DFT results

r²SCAN predicts that Ta2Ni3S8 (space group Pbam) has a density of 5.37 g/cm3, an E_hull (compound itself excluded from the hull) of -33 meV per atom and a cohesive energy Ec of 4.99 eV atom⁻¹.
r²SCAN gives CaAuCd (space group Pnma) a density of 8.23 g/cm3, an E_hull (compound itself excluded from the hull) of -38 meV per atom, a cohesive energy Ec of 2.87 eV atom⁻¹ and a DOS(EF) of 0.42 per eV per atom.
r²SCAN gives MnLuSb (space group R3m) a density of 8.60 g/cm3, a cohesive energy Ec of 3.65 eV atom⁻¹ and a DOS(EF) of 0.678 per eV per atom.
r2SCAN+rVV10 gives Au2Cs5Cl3 (space group P2/m) a density of 5.49 g/cm3, an E_hull (compound itself excluded from the hull) of 10 meV per atom and a cohesive energy Ec of 3.07 eV atom⁻¹.
GGA-PBEsol predicts that SnAuLi2 (space group F-43m) has a density of 8.20 g/cm3 and a DOS(EF) of 0.25 per eV per atom.
r²SCAN predicts that Cu2LuSrSb2 (space group P-3m1) has a density of 7.50 g/cm3, an E_hull (compound itself excluded from the hull) of 89 meV per atom, a cohesive energy Ec of 3.90 eV atom⁻¹ and a DOS(EF) of 0.38 per eV per atom.
r²SCAN predicts that IrLi2Sb (space group F-43m) has a density of 9.05 g/cm3, an E_hull (compound itself excluded from the hull) of 72 meV per atom, a cohesive energy Ec of 3.67 eV atom⁻¹ and a DOS(EF) of 0.44 per eV per atom.
r²SCAN predicts that Hf3CeN4 (space group R-3m) has a density of 12.12 g/cm3, an E_hull (compound itself excluded from the hull) of 2 meV per atom, a cohesive energy Ec of 7.17 eV atom⁻¹ and a DOS(EF) of 0.39 per eV per atom.
r²SCAN predicts that Ga3Li (space group Pm-3m) has a density of 5.61 g/cm3, an E_hull (compound itself excluded from the hull) of 89 meV per atom, a cohesive energy Ec of 2.68 eV atom⁻¹ and a DOS(EF) of 0.28 per eV per atom.
r²SCAN gives ThBeSi (space group P63/mmc) a density of 7.81 g/cm3, an E_hull (compound itself excluded from the hull) of -123 meV per atom, a cohesive energy Ec of 5.49 eV atom⁻¹ and a DOS(EF) of 0.19 per eV per atom.
r²SCAN predicts that TaSc2N3 (space group P6_3/mmc) has a density of 7.95 g/cm3, an E_hull (compound itself excluded from the hull) of -3 meV per atom, a cohesive energy Ec of 7.04 eV atom⁻¹ and a DOS(EF) of 0.05 per eV per atom.
r²SCAN predicts that AlPtO2 (space group R-3m) has a density of 10.17 g/cm3, an E_hull (compound itself excluded from the hull) of -9 meV per atom, a cohesive energy Ec of 5.94 eV atom⁻¹ and a DOS(EF) of 0.12 per eV per atom.
r2SCAN+rVV10 gives RhLa2Li (space group Fm-3m) a density of 6.64 g/cm3, an E_hull (compound itself excluded from the hull) of 138 meV per atom, a cohesive energy Ec of 4.28 eV atom⁻¹ and a DOS(EF) of 0.73 per eV per atom.
GGA-PBEsol predicts that dilithium hydrogen phosphate (space group Pmn2_1) has a density of 2.31 g/cm3.
r²SCAN predicts that Ta2Hg2O7 pyrochlore has a density of 10.09 g/cm3, an E_hull (compound itself excluded from the hull) of -23 meV per atom and a cohesive energy Ec of 5.49 eV atom⁻¹.
r²SCAN predicts that RuLu2S (space group R-3m) has a density of 10.00 g/cm3, an E_hull (compound itself excluded from the hull) of 172 meV per atom, a cohesive energy Ec of 5.58 eV atom⁻¹ and a DOS(EF) of 0.64 per eV per atom.